Computed values

CuMoO4 [P2/c] / HSE06 / theoretical bandgap energy 2.06 eV